First-principles data

Crystal; System; Functional; Remark; Result
Et2O adsorbed on hydroxylated α-Al2O3(0001), with 15.3 bridging OH per nm²; coverage 0.73 per nm², intact; rev-vdW-DF2//r2SCAN+rVV10; not checked against measurements; adsorbate binding energy E_b (more negative = stronger binding) -0.63 eV
acetone adsorbed on amorphous SiO2 with 4.1 OH per nm²; coverage 0.69 per nm², intact; rev-vdW-DF2//r2SCAN+rVV10; "the same calculation in r2SCAN+rVV10 missed its lab check; one small patch, and a learned potential made the glass; the surface is metastable, as it has a lower form; at best metastable, as a reacted form is lower in r2SCAN+rVV10"; adsorbate binding energy E_b (more negative = stronger binding) -1.14 eV
NH3 adsorbed on a clean amorphous HfO2 surface; coverage 0.84 per nm², intact; HSE06-D3//r2SCAN+rVV10; "not checked against measurements; one small patch, and a learned potential made the glass"; adsorbate binding energy E_b (more negative = stronger binding) -1.85 eV
TiI4 adsorbed on Si-terminated C49-TiSi2(021) (axes a < c < b); -; rev-vdW-DF2; "this method missed its lab check; the surface itself rearranges"; "adsorption energy ΔE_ads (exothermic negative) -2.01 eV; formation energy w.r.t. Ti(s) + HI(g) + H2(g) -6.50 eV"
hexafluoroacetylacetone (enol) adsorbed on Si(100)-(2×1), with one OH and one H on each dimer, and every OH on the same side of the row; coverage 0.85 per nm², intact; ωB97M-V//r2SCAN+rVV10; "not checked against measurements; at best metastable, as a reacted form is lower in r2SCAN+rVV10"; adsorbate binding energy E_b (more negative = stronger binding) -0.68 eV